LaYV2O8 (I-4m2, #119) / TM / mean atomic volume 14.3 Å3/atom